[r2SCAN+rVV10] Rb4SbBr (C2/c): mean Bader charge (Rb) = 0.72 e, mean Bader charge (Sb) = -2.00 e, mean Bader charge (Br) = -0.89 e
[r²SCAN] RbNbTeO6 (Imma): formation energy = -2.1 eV/atom
[r²SCAN] Sc5MgZn6 (Immm): reflectance (450 nm) = 47 %, reflectance (550 nm) = 49 %, reflectance (633 nm) = 48 %, reflectance (650 nm) = 47 %
[r²SCAN] HfFe6P4 (P-6m2): shear modulus = 116 GPa, Young's modulus = 280 GPa, Poisson ratio = 0.20, density = 8.15 g/cm³, hydrostatic bulk modulus = 158 GPa, universal anisotropy index = 0.01
[r2SCAN+rVV10] Au3Bi5Sb (P31m): unscreened plasma energy of free electrons = 6.89 eV, least unscreened plasma energy over polarisations = 6.20 eV, lowest plasmon = 10.81 eV, plasmonic quality −ε1/ε2 at 633 nm = 1.2, sunlight absorbed by an opaque piece = 17 %, daylight through a 10 nm film = 16 %
[r²SCAN] Sr10Si6F (I-42m): field gradient Vzz (F) = 0.80 ×10²¹ V/m², field gradient's asymmetry (F) = 0.00
[r²SCAN] Pd6Au2In (C2/m): unscreened plasma energy of free electrons = 4.34 eV, least unscreened plasma energy over polarisations = 3.90 eV, plasmonic quality −ε1/ε2 at 633 nm = 0.52, sunlight absorbed by an opaque piece = 33 %, daylight through a 10 nm film = 25 %, width of hyperbolic range = 0.00 eV
[HSE] CuAsO4 (C2/c): calculated band gap = 2.7 eV
[r2SCAN+rVV10] SnGe2TeSe2 (Cmc21): volume = 28 Å³/atom
[r2SCAN+U+rVV10] KHgMnBr5 (C2/c): electron density of states mass = 0.58 m_e, effective density of conduction states at 300 K = 1.1e+19 per cm³, distance to the next conduction band of its spin = 0.35 eV, hole mass = 6.3 m_e, hole density of states mass = 7.2 m_e, effective density of valence states at 300 K = 4.8e+20 per cm³
[r²SCAN] MgHfCo2 (P4/mmm): reflectance (450 nm) = 54 %, reflectance (550 nm) = 53 %, reflectance (633 nm) = 55 %, reflectance (650 nm) = 55 %
[r²SCAN] CaMgGa4 (P-6m2): interband ε2 (0.5 eV) = 1.7, interband ε2 (0.75 eV) = 22, interband ε2 (1 eV) = 28, interband ε2 (1.25 eV) = 27, interband ε2 (1.5 eV) = 34, interband ε2 (2 eV) = 47
[r2SCAN+rVV10] Cs3In2Br7 (I4/mmm): mean Bader charge (Cs) = 0.87 e, mean Bader charge (In) = 1.12 e, mean Bader charge (Br) = -0.69 e
[r²SCAN] Ca2PdPt4Sb3 (P-4m2), 121Sb Mössbauer spectrum: mean isomer shift against InSb = 1.87 mm/s
[r2SCAN+rVV10] AgSb2 (P21/c): distance to the next valence band = 0.29 eV
[r2SCAN+rVV10 shifted to the HSE06 gap] ErSI (Pmmn): refractive index at 589 nm (along a) = 2.35, refractive index at 589 nm (along b) = 2.27, refractive index at 589 nm (along c) = 2.23
[r²SCAN] LaAgAsO (P4/nmm): resistivity times mean free path along worst axis = 58.6 ×10⁻¹⁶ Ω m²
[r²SCAN] Ti6MoZn5 (Cmmm): mean Bader basin volume (Ti) = 11.6 Å³, mean Bader basin volume (Mo) = 22.6 Å³, mean Bader basin volume (Zn) = 18.5 Å³
[r²SCAN] CsK2InO3 (C2/m): electron density of states mass = 0.44 m_e, effective density of conduction states at 300 K = 7.3e+18 per cm³, distance to the next conduction band = 2.42 eV, hole mass = 13 m_e, hole density of states mass = 15 m_e, effective density of valence states at 300 K = 1.4e+21 per cm³
[r²SCAN] Hf2Ir2Sn (P4/mbm): states at the Fermi level per eV per atom of its element (Hf 5d) = 0.16, states at the Fermi level per eV per atom of its element (Ir 5d) = 0.092, states at the Fermi level per eV per atom of its element (Sn 5s) = 0.035, states at the Fermi level per eV per atom of its element (Sn 5p) = 0.11
[r²SCAN] La2CuAg (Pmn21): width of hyperbolic range = 0.00 eV, mean interband ε2 from 800 to 2500 nm = 48
[r²SCAN] Sc4PtCu2Ag (R-3m): interband ε2 (3 eV) = 6.5, interband ε2 (5 eV) = 9.0
[r2SCAN+U] CrAm2O4 (I4/mmm): nearest neighbours (Cr–O) = 1.93 Å, nearest neighbours (Am–O) = 2.32 Å
[r2SCAN+U] Ca2CrHfO6 (P21/c): mean Bader basin volume (Ca) = 11.4 Å³, mean Bader basin volume (Cr) = 6.7 Å³, mean Bader basin volume (Hf) = 9.7 Å³, mean Bader basin volume (O) = 12.8 Å³